Q: What does r2SCAN+rVV10 give for the etch step *CoF + *F → CoF2(g) (the Co is an adatom, and takes F from the terrace) on Co(0001) with a terrace F coverage of 1.2 nm⁻² (0.84 nm² cell)?
A: The Bader charge of the reacting F atom in the activated complex is -0.73 e.

Task: estimate the r2SCAN+rVV10 result for the ligand transfer F* + TiCl4 → Cl* + TiFCl3, which hands Cl to the added Zn atom (originally bonded to 5 F) on (110) surface of ZnF2 with one extra ZnF2 unit (1.65 nm² cell) (remark: the saddle may be that of another motion).
Answer: Bader charge of the reacting F atom in the activated complex -0.67 e, Bader charge of the reacting Ti atom in the activated complex 2.12 e and Bader charge of the reacting Cl atom in the activated complex -0.61 e